1. amorphous-phase Sc$_2$O$_3$, one N2 molecule: r²SCAN on r²SCAN+rVV10 geometries (remark: not checked against measurements; a learned potential made the glass; for the intact gas, which may also react with the glass) solution energy at the lowest site (from the free gas, negative if bound, median over 5 cells) 2.17 eV
2. amorphous MgSiO3, one N2 molecule: rev-vdW-DF2 on r²SCAN+rVV10 geometries (remark: not checked against measurements; a learned potential made the glass) solution energy at the lowest site (from the free gas, negative if bound, median over 5 cells) 0.48 eV
3. amorphous-phase ZrSiO$_4$, one H2O molecule: r²SCAN+rVV10 (remark: not checked against measurements; a learned potential made the glass; for the intact gas, which may also react with the glass) solution energy at the lowest site (from the free gas, negative if bound, median over 5 cells) -1.29 eV, solution energy at the lowest site with zero-point energy (from the free gas, negative if bound, median over 5 cells) -1.16 eV